DFT results

[PBE0-D3(BJ)//ωB97X-D3(BJ)] gas-phase dissociation AuMe → Au + CH3 (remark: not checked against measurements): bond dissociation energy (BDE) at 0 K = 2.57 eV
[LC-ωPBE-D3(BJ)/SMD//B3LYP-D4] NH₂O⁻-induced rupture of the Si–O linkage of Si(OH)₃-OH in aqueous medium, explicit solvation by 3 further H2O, 1 mol dm⁻³ etchant, by an associative mechanism (remark: this method missed its lab check): free energy of the pre-reaction complex with respect to the isolated reactants at 25 °C = -28.6 kJ/mol, Gibbs free energy of the first transition state (Si-O bond formation) relative to the separated reactants at 25 °C = 18.4 kJ/mol, Gibbs free energy of the intermediate (adduct) relative to the separated reactants at 25 °C = 10.2 kJ/mol, Gibbs free energy of TS2 (Si–O bond cleavage) relative to the separated reactants at 25 °C = 49.9 kJ/mol, G_rel of the product complex (25 °C, reference: infinitely separated reactants) = -3.6 kJ/mol
[r2SCAN+rVV10] polar o-HfO₂ co-doped with cation-site Al (6.25%) and anion-site F (3.12%), fully relaxed, single Hf₃₀Al₂O₆₂F₂ SQS: crystal density = 10.138 g/cc, effective frequency of the polar phonons = 300 cm⁻¹
[r2SCAN+rVV10] SiO₂(101) surface (α-cristobalite) bearing 4.9 OH/nm² as single silanols, reaction O-Hf(C5H5)(NMe2)2* + H2O + H2O → O-Hf(C5H5)(NMe2)(OH)* + HNMe2 + H2O (co-reactant's ligand exchange; following O-H* + HfCp(NMe2)3 → O-Hf(C5H5)(NMe2)2* + HNMe2; the grafted Hf is bonded to one O of the surface), A = 1.63 nm² per surface cell: transition-state interatomic distance of the H–O bond made in the reaction = 1.44 Å, transition-state interatomic distance of the H–N bond made in the reaction = 1.39 Å, transition-state interatomic distance of the Hf–O bond made in the reaction = 2.26 Å, transition-state interatomic distance of the O–H bond broken in the reaction, smaller of two values = 1.05 Å, transition-state interatomic distance of the O–H bond broken in the reaction, larger of two values = 1.13 Å, d(Hf–N) at the TS (bond cleaved) = 2.16 Å
[r2SCAN+rVV10] interstitial H at the coincidence interface of C54 TiSi2(001) with two sheets of graphene, one solute atom per 0.59 nm², matched at 1:4 surface cells, rotated by 0.1°, graphene strained by -2.8% and -3.4%, with a the shortest axis and c the longest (remark: not checked against measurements; an idealized interface, with no sites tried inside the graphene): most negative segregation energy from an interstitial site in bulk TiSi₂ (negative if segregation is favoured) = -0.75 eV
[r2SCAN-D4//ωB97X-D3(BJ)] gas-phase dissociative electron attachment e⁻ + Se(OEt) → Se⁻ + OEt (remark: not checked against measurements; a structure keeps a stray imaginary mode): thermodynamic energy threshold E_thr at 0 K = 0.27 eV
[ωB97X-D3(BJ)] gaseous Si(nBu)Cl2, name: butyldichlorosilicon: Si–C distance (center to ligand) = 1.874 Å, Si–Cl distance (center to ligand) = 2.058 Å, smallest ∠(C–Si–Cl) = 108 deg, maximum C–Si–Cl valence angle = 109 deg, angle subtended at Si by two Cl atoms = 108 deg
[r2SCAN+rVV10] bare (111) face of copper, inhibitor layer of butyl(dimethylamino)dimethylsilane (bound by SiMe2(nBu)(NMe2) → SiC8H20N* + ½ H2), A = 1.48 nm² per cell (remark: this method missed its lab check on layers' densities and losses): stepwise reaction energy per added molecule for a coverage increase from 0 to 0.7 molecules/nm² = -0.70 eV, stepwise reaction energy per added molecule for a coverage increase from 0.7 to 1.3 molecules/nm² = -0.72 eV, stepwise reaction energy per added molecule for a coverage increase from 1.3 to 2 molecules/nm² = 0.20 eV
[PBEsol on HSE06 geometries] α-Al₂O₃ (space group R3̄c), point defect P_Al, charge -1, spin 1/2, about C3 symmetry, nucleus: Al with 6 O at 1.79 to 2.06 Å, 2.96 Å from the atom with the most spin, mean of 3 alike: e²qQ/h of ²⁷Al = -3.53 MHz, spin density integrated over the atom's Voronoi cell = 0.002 electrons
[r2SCAN + T-matrix and Boltzmann transport] Si, point defect Zr_Si, neutral, Zr relaxed off-center, defect concentration 1 × 10²⁰ cm⁻³ (remark: this method missed its lab check): lattice thermal conductivity κ_L at 300 K in the mass-only approximation for defect scattering = 89.9 W/mK, lattice thermal conductivity κ_L at 300 K including only the force-constant perturbation of the defect = 80.1 W/mK
[rev-vdW-DF2] HBr adsorbed on the TiSi₂ (131) facet terminated by silicon and titanium (C54 structure, a axis shortest, c axis longest) (remark: some starts fell apart, so it may be short-lived): adsorption-induced change in zero-point energy = 0.03 eV, adsorbate net charge from Bader charge analysis = -0.07 e, change in work function due to adsorption of one adsorbate per 1.11 nm² = -0.30 eV, highest adsorbate normal-mode frequency (harmonic approximation) = 2213 cm⁻¹
[PBEsol ΔSCF on r2SCAN+rVV10 geometries] β-Si3N4(10-10) with 4.5 NH2 and 4.5 NH per nm², C atom (in C6H18HfN3; bonded to 3 H and N; one of 6 alike) of the adsorbed product of the step N-H* + Hf(NMe2)4 → N-Hf(NMe2)3* + HNMe2, coverage 0.76 per nm² (remark: not checked against measurements; the product may have lower forms): C 1s binding energy minus that of C bonded to 3 H and one N in Hf(NMe2)4 gas = -1.54 eV
[HSE06 on r2SCAN geometries] In-Ga-Zn oxide (amorphous, 1:3:6 metal atomic ratio), O atom (bonded to 1 Ga and 3 Zn; 3.56 Å from the defect) at interstitial H (charge +1; as a hydroxyl; nearest metals Ga at 2.4 Å, Zn at 2.4 Å, Ga at 2.6 Å, In at 2.9 Å and Ga at 3.1 Å) (remark: such values missed their lab check; a learned potential made the glass): electric quadrupole coupling constant C_Q of the O-17 nucleus = -2.26 MHz
[r²SCAN] amorphous InGaZnO4 of low density (5.53 g/cm³), In atom (bonded to 6 O at 2.04 to 2.48 Å), defect-free, quenched sample 5 (remark: such values missed their lab check, which had only other elements; a learned potential made the glass): C_Q(¹¹⁵In) = 199 MHz, EFG asymmetry parameter η = 0.87
[PBEsol+SOC + Landauer transport] fcc-Ir(111)/N/fcc-Ir(111) with an interfacial N areal density of 6.9 nm⁻², stacking from bottom to top, close-packed rows parallel, leads aligned (remark: the same calculation in r2SCAN missed its lab check on sharp joins of pure metals; an idealized interface): AR = 0.649 fΩ m², 1 − T̄ (T̄ = mean electron transmission probability) = 54.0 %, Landauer conductance per unit area = 0.8327 ×10¹⁵ S/m²
[r2SCAN+rVV10//rev-vdW-DF2] reaction Ru(cymene)(tmm)* → Ru(cymene)* + tmm* on Ru(0001), cymene: p-cymene, tmm: trimethylenemethane (remark: the same calculation in rev-vdW-DF2 missed its lab check; the path may rise further; only an estimate, as no saddle converged): E_a from the adsorbed reactant = 1.36 eV, apparent activation energy relative to the gas-phase reactant = -0.92 eV